compound & symmetry & system & method & nuclear quadrupole coupling constant CQ of ⁷³Ge [MHz] & ∫(ρ↑ − ρ↓) dV over the atom's Voronoi cell [electrons] \\
\hline
rutile GeO2 & P4_2/mnm & germanium–oxygen divacancy (V_Ge–V_O), charge -1, spin 1/2, about Cs symmetry, nucleus: Ge with 6 O at 1.78 to 1.95 Å, 3.34 Å from the atom with the most spin, mean of 2 alike & DD-PBE0 on HSE06 geometries & 43.9 & -0.001 \\